Computed values

r2SCAN+rVV10 run on bare InP(110) following fluorine adsorption, 2.7 × 10¹⁴ cm⁻² F added, 1.47 nm² slab cell (remark: a rebuilt layer, which a real surface needn't reach; from a provisional projection) finished: ⟨ICOHP⟩ of intact In–P back bonds before modification (lifted surface In bearing 2 added F) = -5.07 eV, average ICOHP of the intact In–P back bonds after modification for a lifted surface In atom bonded to 2 added F = -4.36 eV